compound & system & theory & remark & result \\
\hline
adsorbed Ir(cyclo-CCHCHCHCH) on the (111) facet of iridium & - & r2SCAN+rVV10//rev-vdW-DF2 & the same calculation in rev-vdW-DF2 missed its lab check & reaction energy of formation from solid iridium, gaseous CH4 and gaseous H2 6.57 eV \\
atomic O adsorbed on Ru(0001) precovered with 7.5 O per nm² & 1.59 nm² cell & r2SCAN+rVV10//rev-vdW-DF2 & the same calculation in rev-vdW-DF2 missed its lab check on clean surfaces & formation energy relative to H2O(g) and H2(g) 0.13 eV \\
adsorbed CCCHCCF on Al-terminated θ-CuAl2(001) & - & r2SCAN+rVV10//rev-vdW-DF2 & the same calculation in rev-vdW-DF2 missed its lab check & formation energy relative to CH4(g), HF(g) and H2(g) 8.51 eV \\
interstitial molecular O2 in amorphous indium gallium oxide (In:Ga = 3:1) & at a site beside a void where it rests at charge 0 as a triplet O2 molecule, with O bonded to no metal, and O bonded to no metal, Fermi level at the conduction band minimum, against O2 gas & HISS & a learned potential made the glass; not checked against measurements, and a related check on crystals missed; without dispersion; one site in one model & formation energy in charge state 0 1.22 eV; formation energy in charge state -1 0.65 eV; formation energy in charge state -2 -0.27 eV \\
Hf(HI)(NH) adsorbed on Hf/N-terminated HfN(100) & - & r2SCAN+rVV10//rev-vdW-DF2 & the same calculation in rev-vdW-DF2 missed its lab check; the program warned about an electronic state; some starts fell apart, so it may be short-lived & reaction energy to form it from solid hafnium and gaseous HI, NH3 and H2 -1.38 eV \\
SiHN(CH3)2 on the Sc/Si-terminated ScSi(010) surface (c < a < b setting) & - & optB88-vdW//rev-vdW-DF2 & the same calculation in rev-vdW-DF2 missed its lab check; the program warned about an electronic state & energy of formation from CH4(g), NH3(g), SiH4(g) and H2(g) 0.25 eV \\
Mo(CH3C(CH2)(CH3)N)((CH3)3CN)(N(CH3)2)2 adsorbed on Si-terminated Mo3Si(110) & - & r2SCAN+rVV10//rev-vdW-DF2 & the same calculation in rev-vdW-DF2 missed its lab check & reaction energy to form it from solid molybdenum and gaseous CH4, NH3 and H2 8.60 eV \\
SiH3SiH2 on Mo(321) & - & RPBE//rev-vdW-DF2 & the same calculation in rev-vdW-DF2 missed its lab check; an adsorbate has partly split; some starts fell apart, so it may be short-lived & formation energy relative to SiH4(g) and H2(g) -2.48 eV \\
V_N near the Si4O5N2/Si(001) interface & 0.4 Å into the amorphous Si4O5N2 from interface 1, at a site bonded to 3 Si, Fermi level at the VBM of Si, against N2 molecules & HSE06 & one site in one model; the defect moves or rebonds away from this site; not checked against measurements & defect formation energy in charge state +1 2.87 eV \\
SiI2OH adsorbed on Mo/Si-terminated tetragonal MoSi2(110) & - & optB88-vdW//rev-vdW-DF2 & the same calculation in rev-vdW-DF2 missed its lab check & energy of formation from H2O(g), SiH4(g), HI(g) and H2(g) -4.87 eV \\
F_O defect in a-In-Ga-Zn-O with a cation ratio of In:Ga:Zn = 4:2:3 & at an O site originally bonded to In at 2.07 Å, In at 2.10 Å, In at 2.17 Å, Fermi level at the conduction band minimum, against ½F2 and ½O2 & r2SCAN & a learned potential made the glass; not checked against measurements; one site in one model; the ion has left its site, so it's more like an interstitial near a neutral vacancy; in a larger cell the conduction band may take its electrons & formation energy in charge state -1 0.38 eV \\
N_O defect in a-In-Ga-Zn-O with a cation ratio of In:Ga:Zn = 2:3:1 & at an O site originally bonded to Ga at 1.84 Å, Ga at 1.87 Å, In at 2.07 Å, Fermi level at the conduction band minimum, against ½N2 and ½O2 & r2SCAN & a learned potential made the glass; not checked against measurements, and a related check on crystals missed; one site in one model & formation energy in charge state +1 6.08 eV; formation energy in charge state -1 3.90 eV \\
Al(N(CH3)2)2 on the Al termination of Al3Ta(110) & - & r2SCAN+rVV10//rev-vdW-DF2 & the same calculation in rev-vdW-DF2 missed its lab check & reaction energy to form it from solid aluminum and gaseous CH4, NH3 and H2 1.72 eV \\
NH on Al/Sc-terminated Al3Sc(111) & - & RPBE//rev-vdW-DF2 & the same calculation in rev-vdW-DF2 missed its lab check & formation energy relative to NH3(g) and H2(g) -0.71 eV \\
AlH2(N(CH3)3) surface species on Al/Ni-terminated NiAl(110) & - & RPBE//rev-vdW-DF2 & the same calculation in rev-vdW-DF2 missed its lab check & reaction energy to form it from solid aluminum and gaseous CH4, NH3 and H2 2.38 eV \\
atomic C adsorbed on Si-terminated CoSi2(111) precovered with 16.1 Si per nm² & 1.12 nm² cell & r2SCAN+rVV10//rev-vdW-DF2 & the same calculation in rev-vdW-DF2 missed its lab check on clean surfaces; the surface itself rearranges & formation energy relative to CH4(g) and H2(g) 3.05 eV; change in adsorption energy relative to the clean surface (positive = weaker binding) 0.04 eV \\
a-InGaZnO4:Cl_i & at a site where it rests at charge -1 as a chloride ion, with Cl bonded to Ga at 2.59 Å, Zn at 2.60 Å, In at 2.65 Å, In at 2.86 Å, Fermi level at the conduction band minimum, against ½Cl2 & r2SCAN & a learned potential made the glass; not checked against measurements; one site in one model & formation energy in charge state -1 0.23 eV \\
Ta(CH3OH)(CH3O)2(NH2) adsorbed on the N-terminated (10-11) surface of ε-TaN & - & optB88-vdW//rev-vdW-DF2 & the same calculation in rev-vdW-DF2 missed its lab check & formation energy E_f with respect to solid tantalum and gaseous CH4, H2O, NH3 and H2 -2.79 eV \\
Rh(hfac) adsorbed on Rh(111) & hfac: hexafluoroacetylacetonate & rev-vdW-DF2 & this method missed its lab check & formation energy E_f with respect to solid rhodium and gaseous H2O, CH4, HF and H2 9.75 eV \\
CHNH2(ads) on TaSi2(10-12) with Si termination & - & optB88-vdW//rev-vdW-DF2 & the same calculation in rev-vdW-DF2 missed its lab check; the surface itself rearranges & formation energy relative to CH4(g), NH3(g) and H2(g) 0.75 eV \\
CN adsorbed on Si-terminated ZrSi2(021) (axes c < a < b) & - & RPBE//rev-vdW-DF2 & the same calculation in rev-vdW-DF2 missed its lab check & formation energy relative to CH4(g), NH3(g) and H2(g) 2.35 eV \\
fluorine substituting for oxygen in amorphous indium gallium oxide with In:Ga = 1:5 & at an O site originally bonded to Ga at 1.85 Å, Ga at 1.86 Å, In at 2.18 Å, Fermi level at the conduction band minimum, against ½F2 and ½O2 & HSE06 & a learned potential made the glass; not checked against measurements; one site in one model & formation energy in charge state +1 -0.28 eV; formation energy in charge state -1 0.45 eV \\
interstitial O in non-crystalline In-Zn oxide of metal ratio In:Zn = 1:1 & at a site where it rests at charge 0 as a peroxide ion, with O bonded to Zn at 2.01 Å, Zn at 2.09 Å, In at 2.22 Å, and O bonded to In at 2.15 Å, In at 2.46 Å, Fermi level at the conduction band minimum, against ½O2 & HSE06 (relaxed in HSE06) & a learned potential made the glass; not checked against measurements, and a related check on crystals missed; one site in one model & formation energy in charge state 0 0.83 eV; formation energy in charge state -2 -0.81 eV \\
W(CH3) on W(110) & - & optB88-vdW//rev-vdW-DF2 & the same calculation in rev-vdW-DF2 missed its lab check & reaction energy of formation from solid tungsten, gaseous CH4 and gaseous H2 1.31 eV \\